interstitial O at the Σ9 (221)[1-10] symmetric tilt grain boundary in fluorite CoSi2 (0.79 solute atoms per nm²) was studied in DFT (PBEsol) (remark: not checked against measurements), where its minimum E_seg with respect to an equivalent bulk CoSi2 site (negative if bound) equals -1.23 eV.